Relaxed structures from a DFT study of Ni on Al's site in Ga3AlP4 (P-43m)

They can include metastable forms and reference structures, such as a clean host or a free molecule. Learned potentials proposed many of the starting structures, and made any amorphous part.

A periodic cell (Al5Ga18NiP24, charge +1), relaxed in DD-RSH-CAM:
48
Lattice="-5.4595 -5.4595 5.4595 -5.4595 5.4595 5.4595 -5.4595 0 -10.9189" pbc="T T T"
P -6.813 1.362 -6.809
Ga -8.189 -2.738 -5.487
Al -5.455 -0.008 -5.455
Ga -8.174 2.754 -5.473
P -9.559 -4.096 -4.099
P -6.835 -1.364 -4.106
P -9.556 1.395 -4.114
P -4.095 1.363 -4.09
Ga -10.942 -2.74 -2.743
Ga -8.199 0.011 -2.743
Ga -2.736 -0.021 -2.723
Ga -10.898 2.763 -2.737
P -6.832 -4.092 -1.371
P -9.559 -1.362 -1.373
P -4.125 -1.361 -1.367
P -14.934 -1.323 -1.422
P -12.274 1.374 -1.384
P -6.818 1.353 -1.36
P -9.547 4.105 -1.351
Ga -8.196 -2.73 -0.002
Al -10.917 0.008 -0.01
Al -5.466 -0.002 0.011
Ga -8.182 2.721 0.001
P -12.263 -1.358 1.358
P -6.826 -1.374 1.378
P -1.458 -1.326 1.436
P -9.557 1.357 1.358
P -4.114 1.372 1.37
P -6.822 4.112 1.358
Ga -10.916 -2.728 2.737
Ga -5.438 -2.747 2.748
Ga -13.644 -0.024 2.72
Ga -8.182 0.012 2.741
Ga -10.926 2.726 2.717
Ga -5.457 2.764 2.731
Ga -2.786 0.034 2.783
P -6.837 -4.101 4.12
P -9.553 -1.353 4.102
P -4.126 -1.359 4.125
P -6.814 1.397 4.105
Ga -8.2 2.755 5.448
Ni -5.454 5.306 5.449
Ga -8.2 -2.73 5.473
Al -10.926 0.003 5.451
Al -5.462 0.028 5.461
P -6.796 -1.36 6.789
P -9.56 1.366 6.816
Ga -8.137 0.012 8.133

A periodic cell (Al5Ga18NiP24, net moment 3 μB), relaxed in HSE06:
48
Lattice="-5.4595 -5.4595 5.4595 -5.4595 5.4595 5.4595 -5.4595 0 -10.9189" pbc="T T T"
P -6.833 1.377 -6.821
Ga -8.205 -2.741 -5.469
Al -5.468 0.005 -5.456
Ga -8.209 2.753 -5.463
P -9.602 -4.136 -4.141
P -6.835 -1.372 -4.1
P -9.553 1.365 -4.098
P -4.088 1.361 -4.089
Ga -10.926 -2.742 -2.748
Ga -5.463 -2.728 -2.733
Ga -8.188 0.001 -2.73
Ga -2.713 0.003 -2.714
Ga -10.909 2.749 -2.748
P -6.834 -4.097 -1.375
P -9.556 -1.373 -1.375
P -4.099 -1.36 -1.365
P -12.284 1.377 -1.378
P -6.819 1.365 -1.364
P -9.557 4.104 -1.363
Ga -8.19 -2.731 -0.002
Al -10.919 0.004 -0.013
Al -5.458 0.003 0.011
Ni -0.007 0.003 0.007
Ga -8.187 2.734 -0.003
P -1.33 -1.323 1.328
P -12.28 -1.359 1.358
P -6.821 -1.374 1.372
P -9.555 1.367 1.36
P -4.097 1.379 1.376
P -6.822 4.104 1.362
Ga -10.916 -2.727 2.726
Ga -5.452 -2.741 2.745
Ga -13.664 0 2.709
Ga -8.192 -0.002 2.726
Ga -2.717 0.008 2.718
Ga -5.462 2.754 2.748
P -6.777 -4.136 4.141
P -9.547 -1.37 4.098
P -4.091 -1.358 4.09
P -6.827 1.366 4.092
Ga -8.174 -2.742 5.461
Al -10.916 0.005 5.454
Al -5.464 0.002 5.46
Ga -8.174 2.748 5.453
P -6.833 -1.359 6.829
P -9.549 1.375 6.821
Ga -8.206 0.004 8.201
P -9.604 -1.309 9.604

A periodic cell (Al5Ga18NiP24, charge +1, net moment 2 μB), relaxed in DD-RSH-CAM with forces of up to 0.18 eV/Å left:
48
Lattice="-5.4595 -5.4595 5.4595 -5.4595 5.4595 5.4595 -5.4595 0 -10.9189" pbc="T T T"
P -6.815 1.357 -6.829
Ga -8.167 -2.723 -5.487
Al -10.92 0.016 -5.454
Al -5.455 -0.002 -5.466
Ga -8.171 2.739 -5.467
P -9.518 -4.112 -4.119
P -6.812 -1.362 -4.106
P -9.535 1.364 -4.111
P -4.104 1.362 -4.104
Ga -10.938 -2.745 -2.759
Ga -13.633 -0.002 -2.732
Ga -8.177 -0.002 -2.736
Ga -2.743 0.004 -2.731
Ga -10.862 2.724 -2.729
P -6.822 -4.091 -1.372
P -9.55 -1.371 -1.382
P -4.11 -1.355 -1.36
P -12.268 1.366 -1.377
P -6.812 1.364 -1.362
P -9.542 4.112 -1.361
P -14.989 -1.309 -1.311
Ga -8.193 -2.738 -0.008
Al -10.909 -0.001 -0.012
Al -5.469 0.008 0.009
Ni -0.09 -0.021 0.018
Ga -8.176 2.729 0.002
P -9.55 1.36 1.349
P -12.255 -1.369 1.35
P -6.831 -1.363 1.36
P -1.442 -1.415 1.434
P -4.11 1.384 1.367
P -6.818 4.119 1.371
Ga -10.911 -2.728 2.729
Ga -5.451 -2.727 2.73
Ga -13.622 -0.026 2.715
Ga -8.189 0.006 2.729
Ga -2.764 0.023 2.748
Ga -10.913 2.729 2.721
Ga -5.467 2.766 2.756
P -6.867 -4.062 4.095
P -4.116 -1.365 4.11
P -9.571 -1.342 4.097
P -6.816 1.371 4.1
Ga -8.208 2.719 5.441
Ga -8.214 -2.7 5.458
Al -10.93 0.005 5.453
P -6.817 -1.356 6.806
P -9.57 1.357 6.833

A periodic cell (Al5Ga18NiP24, net moment 3 μB), relaxed in DD-RSH-CAM with forces of up to 0.11 eV/Å left:
48
Lattice="-5.4595 -5.4595 5.4595 -5.4595 5.4595 5.4595 -5.4595 0 -10.9189" pbc="T T T"
P -6.806 1.366 -6.826
Ga -8.198 -2.733 -5.454
Al -5.461 -0.001 -5.469
Ga -8.188 2.749 -5.491
P -9.574 -4.107 -4.101
P -6.819 -1.359 -4.105
P -9.542 1.365 -4.11
P -4.105 1.365 -4.113
Ga -10.896 -2.724 -2.744
Ga -5.457 -2.725 -2.737
Ga -8.182 0.003 -2.732
Ga -2.721 0.028 -2.738
Ga -10.873 2.714 -2.713
P -9.559 -1.345 -1.359
P -4.1 -1.348 -1.375
P -12.291 1.359 -1.358
P -6.811 1.367 -1.366
P -9.541 4.111 -1.364
Ga -8.191 -2.724 -0.009
Al -10.916 0.005 0.007
Al -5.461 -0.001 -0.002
Ni -0.041 -0.027 0.036
Ga -8.176 2.738 -0.001
P -4.101 1.367 1.343
P -12.284 -1.354 1.356
P -6.823 -1.36 1.357
P -1.445 -1.442 1.443
P -9.552 1.37 1.355
P -6.814 4.109 1.363
Ga -10.915 -2.718 2.72
Ga -5.471 -2.733 2.736
Ga -13.644 0.031 2.714
Ga -8.186 0.006 2.725
Ga -2.752 0.036 2.745
Ga -5.43 2.751 2.728
P -6.826 -4.106 4.107
P -4.112 -1.365 4.108
P -9.56 -1.346 4.096
P -12.272 1.37 4.099
P -6.807 1.367 4.087
P -4.117 4.113 4.118
Ga -8.18 -2.724 5.436
Ga -8.207 2.714 5.419
Al -10.922 0.006 5.454
Al -5.468 0.008 5.469
P -6.819 -1.359 6.817
P -9.563 1.357 6.835
Ga -8.194 -0.019 8.195

A periodic cell (Al5Ga18NiP24, atomic moments summing to 2.2 μB), relaxed in r2SCAN:
48
Lattice="-5.4595 -5.4595 5.4595 -5.4595 5.4595 5.4595 -5.4595 0 -10.9189" pbc="T T T"
Ni -5.465 0.004 -10.911
P -6.834 1.378 -6.824
Ga -8.207 -2.745 -5.467
Al -5.468 0.005 -5.456
Ga -8.212 2.754 -5.464
P -9.608 -4.143 -4.147
P -6.836 -1.373 -4.098
P -9.554 1.369 -4.098
P -4.09 1.362 -4.087
Ga -10.925 -2.745 -2.75
Ga -10.915 2.754 -2.751
Ga -5.463 -2.729 -2.73
Ga -8.189 0 -2.731
Ga -2.712 0.004 -2.709
P -6.836 -4.094 -1.373
P -9.554 -1.374 -1.375
P -4.096 -1.36 -1.364
P -12.286 1.378 -1.379
P -6.821 1.365 -1.364
P -9.557 4.104 -1.364
Ga -8.192 -2.732 0.001
Al -10.919 0.006 -0.014
Al -5.457 0.005 0.011
Ga -8.188 2.733 -0.003
P -1.32 -1.312 1.317
P -12.283 -1.358 1.357
P -6.82 -1.375 1.371
P -9.555 1.368 1.363
P -4.093 1.381 1.376
P -6.824 4.104 1.366
Ga -10.92 -2.728 2.726
Ga -5.452 -2.745 2.747
Ga -13.667 0 2.708
Ga -8.191 -0.005 2.726
Ga -2.714 0.003 2.714
Ga -5.461 2.757 2.748
P -6.767 -4.143 4.148
P -9.548 -1.371 4.096
P -4.089 -1.36 4.089
P -6.827 1.369 4.089
Ga -8.173 -2.744 5.458
Al -10.916 0.005 5.454
Al -5.463 0.003 5.458
Ga -8.168 2.752 5.456
P -6.833 -1.362 6.828
P -9.547 1.376 6.822
Ga -8.207 0.002 8.202
P -9.611 -1.3 9.61

A periodic cell (Al5Ga18NiP24, charge -1, net moment 2 μB), relaxed in DD-RSH-CAM:
48
Lattice="-5.4595 -5.4595 5.4595 -5.4595 5.4595 5.4595 -5.4595 0 -10.9189" pbc="T T T"
Ga -8.191 -0.022 -8.185
P -9.567 -1.358 -6.807
P -6.815 1.359 -6.832
Al -5.459 0.007 -5.472
Ga -8.199 2.739 -5.495
Ga -8.199 -2.737 -5.441
P -9.564 -4.103 -4.125
P -6.81 -1.352 -4.103
P -9.553 1.364 -4.102
P -12.319 4.032 -4.039
Ga -10.894 -2.743 -2.754
Ga -5.452 -2.719 -2.725
Ga -13.656 -0.03 -2.721
Ga -8.185 0.004 -2.738
Ga -2.702 0.032 -2.724
Ga -10.932 2.702 -2.709
P -9.561 -1.351 -1.363
P -4.077 -1.356 -1.363
P -15.022 -1.343 -1.354
P -6.81 1.365 -1.365
P -9.555 4.097 -1.364
P -12.286 1.339 -1.339
Ga -8.183 -2.717 -0.009
Al -10.924 -0.009 0.013
Al -5.438 0.011 -0.011
Ni -0.064 -0.042 0.035
Ga -8.187 2.734 -0.002
P -9.554 -4.093 1.349
P -6.809 -1.339 1.341
P -4.079 1.361 1.347
P -12.291 -1.366 1.364
P -9.558 1.362 1.362
P -6.818 4.09 1.365
Ga -10.916 -2.721 2.719
Ga -5.465 -2.722 2.724
Ga -13.67 0.027 2.709
Ga -8.177 0.009 2.731
Ga -5.413 2.74 2.734
P -6.788 -4.084 4.081
P -9.56 -1.35 4.095
P -12.28 1.364 4.095
P -6.807 1.372 4.096
Ga -8.161 -2.738 5.426
Al -10.931 -0.002 5.461
Al -5.466 -0.003 5.468
Ga -8.193 2.711 5.483
P -6.818 -1.362 6.817
P -9.571 1.341 6.825
